Simulation summary

cubic perovskite yttrium monoaluminate by TASK => average electron effective mass 0.50 m_0
YHTeSe (space group Pm) by r2SCAN+D3(BJ) => average electron effective mass 0.75 m_0
tetragonal beryllium copper gallium sulfide (Be2CuGaS4) (space group I-42m) by PBEsol+D3 => average electron effective mass 0.42 m_0
cubic strontium thallium tantalum oxide (Sr2TlTaO6) (space group Fm-3m) by LAK => average electron effective mass 0.36 m_0
rhombohedral indium lithium iodide (In4LiI5) (space group R-3m) by r²SCAN => average electron effective mass 0.38 m_0
rhombohedral lead cadmium tin selenide (Pb2CdSnSe4) (space group R3m) by WC (remark: doubtful: the gap is so narrow that the bands may be inverted) => average electron effective mass 0.12 m_0
hexagonal KGeSb (space group P6_3mc) by r²SCAN => average electron effective mass 0.08 m_0
I8BrCl3 (space group P1) by rVV10 => average electron effective mass 0.78 m_0
monoclinic Cd2Cs2OSe2 (space group C2/m) by GGA-PBEsol => average electron effective mass 0.21 m_0
ZnTiN2 (space group I-42d) by TASK => average electron effective mass 0.75 m_0
Bi4Sb2Se3 (space group P-3m1) by rVV10 => average electron effective mass 0.06 m_0
BaSrLu2Se6 (space group Cm) by optB88-vdW => average electron effective mass 1.26 m_0